Q: What does HSE give for orthorhombic Li₅S₄Sc (Pmmn)?
A: The calculated Eg^dir is 4.58 eV.

Task: estimate the r²SCAN+rVV10 result for a (0001)-oriented surface of rhombohedral CsSe₂Y (R3̄m).
Answer: surface energy σ 0.52 J m-2

Q: What does r²SCAN give for triclinic K₃OSb (P1)?
A: The theoretical density is 2.67 g/cc, the energy above the convex hull of competing phases is 26 meV atom⁻¹ and the E_coh per atom is 2.64 eV per atom.

Q: What does HSE give for trigonal F₂O₄SbTa (P3̄m1)?
A: The calculated Eg is 4.92 eV.